Computed values

| Formula | Symmetry | Case | Functional | Remark | Result |
|---|---|---|---|---|---|
| one Zn adatom at the A step of Hf(0001), the step with a square microfacet | - | - | transition-state theory on RPBE with PBEsol's prefactor | the same calculation in r2SCAN+rVV10 missed its lab check on barriers; the slab's magnetism may be an artefact; only a scale, as the barrier is under 3 kT | terrace hopping rate per path at 250 °C 1.2e+11 s⁻¹; terrace hopping rate per path at 400 °C 2.2e+11 s⁻¹ |
| c-silicon | - | S_Si–Pt_Si center, charge 0, spin 1, about C3v symmetry, nucleus: Si with 4 Si at 2.36 Å, 5.94 Å from the atom with the most spin, mean of 6 alike | DFT-HSE06 | the ground state is unsure; sensitive to the k-mesh; rough, as it's sensitive to the k-mesh; the isotropic part lacks core polarization | eigenvalue of A(²⁹Si) closest to zero -16.2 MHz; middle principal silicon-29 HFC value by magnitude -16.5 MHz; largest-magnitude principal value of the ²⁹Si hyperfine tensor -22.8 MHz |
| decomposition of surface-bound RuOF4 to surface-bound RuOF3 and F on Ru(0001) with 11.8 coadsorbed Si atoms per nm² | - | in-plane cell area 1.02 nm² | RPBE//rev-vdW-DF2 | the layer has a lower arrangement that the search missed; the surface itself rearranges; further bonds break past the saddle | apparent activation barrier, referenced to the gas-phase reactant -5.78 eV; difference in gas-referenced transition-state energy between the covered and clean surfaces (covered − clean) -2.93 eV |
| fluorine incorporated in place of oxygen in an amorphous oxide of In, Ga and Zn in the atomic ratio 1:4:1 | - | averaged across sites | HSE06 + transition-state theory with r2SCAN prefactors | a learned potential made the glass; not checked against measurements; a lower hop is often missed; one hop doesn't show how mobile it is | decimal logarithm of the per-second rate for F hopping to another site over the lowest barrier, charge +1, at 100 °C -8.8; decimal logarithm of the per-second rate for F hopping to another site over the lowest barrier, charge +1, at 250 °C -2.6; decimal logarithm of the per-second rate for F hopping to another site over the lowest barrier, charge +1, at 400 °C 0.8 |
| low-cristobalite SiO2 (101) facet terminated by single silanols at 4.9/nm² | - | C atom (in C5H14InO; bonded to 3 H and C; one of 2 alike) of reacted InMe2(OiPr) (turned into C5H14InO (with H from the slab, on O)), adsorbed at an areal density of 0.61/nm² | HSE06 ΔSCF on r2SCAN+rVV10 geometries | not checked against measurements; other products may be lower | core-level C 1s binding-energy shift (relative to C bonded to 3 H and C in gaseous InMe2(OiPr), a mean over 2 such atoms) 0.74 eV |
| bare GaAs(110) | - | etch step CHF3(g) → CHF2 (on 1 As) + F (on 1 Ga) (CHF3 breaking its C-F bond), 1.35 nm² cell | HSE06-D3(BJ)//r2SCAN+rVV10 | not checked against measurements | energy change on adsorption of the intact reactant (negative if bound) -0.27 eV; product energy relative to the separated reactants -0.56 eV |
| hexagonal silicon carbide (SiC) | P63mc | Ni dopant on the Si sublattice at the C core of the 90° Shockley partial on the basal plane, 4H polytype, Burgers vector 1/3⟨1-100⟩, line along ⟨11-20⟩, glide plane (0001), core structure: glide set, with the single-period reconstruction, one defect per 12.3 Å of line | DFT-r2SCAN | - | dNN(Ni), bulk, q = -1 1.97 Å; Lowdin charge of Ni, bulk defect in charge state -1 1.12 e; Hirshfeld μ(Ni), bulk site, charge state -1 1.58 Bohr magnetons |
| non-crystalline In-Ga oxide of metal composition In:Ga = 1:2 | - | O atom (bonded to 1 In and 2 Ga; 2.61 Å from the defect) at interstitial H (charge +1; as a hydroxyl; nearest metals Ga at 2.3 Å, In at 2.6 Å, In at 2.6 Å, Ga at 2.7 Å and Ga at 2.7 Å) | HSE06 on r2SCAN geometries | such values missed their lab check; a learned potential made the glass; the sign means little, as η is near 1 | ¹⁷O NMR quadrupolar coupling parameter C_Q -5.18 MHz |
| α-quartz GeO2 | P3121 | F on O's site next to Hf on Ge's site, charge +1, atom: F with 1 Ge at 1.73 Å, part of the defect | DFT-r2SCAN | - | ground-state q_Bader(F) -0.71 e |
| cubic hafnium monocarbide (HfC) | Fm-3m | Ni in solid solution, element-rich limits at μi = μi(pure element) or where a vacancy formation energy reaches zero, other compounds neglected | PBEsol on r2SCAN geometries | not checked against measurements | equilibrium interstitial diffusion activation energy Q in the Hf-rich limit, measured from its lowest-energy site 4.07 eV; equilibrium interstitial diffusion activation energy Q in the C-rich limit, measured from its lowest-energy site 2.85 eV |
| the aqueous cleavage of the Si-C bond of Si(OSiH3)2(OH)-CH3 (a cluster model of a low-k organosilicate) by NH2O⁻ | - | 3 further explicit waters, etchant at 1 mol/L, associative path | r2SCAN-D4/SMD//B3LYP-D4 | this method missed its lab check; the change with temperature is unreliable; B3LYP-D4 and ωB97M-V disagree, so the saddle may be misplaced | log10 of the per-bond transition state theory rate in s⁻¹ at 80 °C in 1 M etchant -7.8 |
| a Ga dangling bond (backed by three N) with added NH2 near the interface of Al2SiO5 on GaN(0001) | - | 0.8 Å into the GaN from interface 1, the Ga face, (0001), of GaN against Al2SiO5 | DFT-HSE06 | one site in one model; shallow levels aren't counted; a lower structure may be missing; the passivant also bonds to other atoms; its depth differs with its charge | thermodynamically stable charge state for EF at the GaN valence band maximum 2 e; most stable defect charge when the Fermi energy is at the bottom of the GaN conduction band 0.00 e |